First-principles data

Pd9AlIn2 (Immm), +2.4% biaxial strain in the (001) plane, other dimensions held by r²SCAN → density of states within about 0.4 eV of the Fermi level 0.490 states/eV per atom, energy relative to the unstrained cell 18.34 meV/atom, mean in-plane stress, positive in tension 7.315 GPa